DFT results

At the DFT-PBEsol level, antifluorite Be2C (uniaxially strained by +3% along [110], zero transverse strain) shows a static dielectric constant of 16.
At the DFT-PBEsol level, MoGeSi (Pnma, No. 62) (biaxial ε∥ = +2.4%, (001) plane) (remark: doubtful) shows a shortest distance from Ge to its first shell of neighbours of 2.512 Å.